MnSeS (space group #164), 2/2 superlattice by rev-vdW-DF2 → heat of formation -0.6 eV per atom